{"formula": "epitaxial Ta strained to the in-plane lattice of Mo(110)", "xc": "r2SCAN+rVV10", "biaxial misfit strain (positive if stretched) (against its own bcc (110)) [%]": -4.6}
{"formula": "epitaxial Re strained to the in-plane lattice of Hf(0001)", "xc": "r2SCAN+rVV10", "biaxial misfit strain (positive if stretched) (against its own hcp (0001)) [%]": 15.8}
{"formula": "epitaxial Pt strained to the in-plane lattice of Fe(100)", "xc": "r2SCAN+rVV10", "biaxial misfit strain (positive if stretched) (against its own fcc (100)) [%]": 2.8}
{"formula": "pseudomorphic Ir on bare TiN(111), ending in Ti", "xc": "r2SCAN+rVV10", "biaxial misfit strain (positive if stretched) (against its own fcc (111)) [%]": 10.2}
{"formula": "epitaxial V strained to the in-plane lattice of Mo(100)", "xc": "r2SCAN+rVV10", "biaxial misfit strain (positive if stretched) (against its own bcc (100)) [%]": 5.7}
{"formula": "pseudomorphic Ni film on the bare TaC(100) surface", "xc": "r2SCAN+rVV10", "biaxial misfit strain (positive if stretched) (against its own fcc (100)) [%]": 28.5, "biaxial misfit strain (positive if stretched) (against bcc (100) at the same volume per atom) [%]": 14.5}
{"formula": "pseudomorphic Ag on Rh(111)", "xc": "r2SCAN+rVV10", "biaxial misfit strain (positive if stretched) (against its own fcc (111)) [%]": -7.1}
{"formula": "pseudomorphic V on bare cubic TaN(100)", "xc": "r2SCAN+rVV10", "biaxial misfit strain (positive if stretched) (against its own bcc (100)) [%]": 4.3}
{"formula": "epitaxial Cu strained to the in-plane lattice of Zn(0001)", "xc": "r2SCAN+rVV10", "biaxial misfit strain (positive if stretched) (against its own fcc (111)) [%]": 3.0}
{"formula": "pseudomorphic Co on Ru(0001)", "xc": "r2SCAN+rVV10", "biaxial misfit strain (positive if stretched) (against its own hcp (0001)) [%]": 9.4}
{"formula": "epitaxial Co strained to the in-plane lattice of Au(110)", "xc": "r2SCAN+rVV10", "biaxial misfit strain (positive if stretched) (against fcc (110) at the same volume per atom) [%]": 17.8}
{"formula": "epitaxial Ti strained to the in-plane lattice of V(100)", "xc": "r2SCAN+rVV10", "biaxial misfit strain (positive if stretched) (against fcc (100) at the same volume per atom) [%]": 2.7}
{"formula": "epitaxial Pt strained to the in-plane lattice of Rh(100)", "xc": "r2SCAN+rVV10", "biaxial misfit strain (positive if stretched) (against its own fcc (100)) [%]": -3.5}
{"formula": "pseudomorphic Co on Rh(111)", "xc": "r2SCAN+rVV10", "biaxial misfit strain (positive if stretched) (against its own hcp (0001)) [%]": 8.7}
{"formula": "epitaxial Re strained to the in-plane lattice of Ag(110)", "xc": "r2SCAN+rVV10", "biaxial misfit strain (positive if stretched) (against fcc (110) at the same volume per atom) [%]": 5.1}
{"formula": "pseudomorphic Ti on monolayer WSe2", "xc": "r2SCAN+rVV10", "biaxial misfit strain (positive if stretched) (against its own hcp (0001)) [%]": 12.7}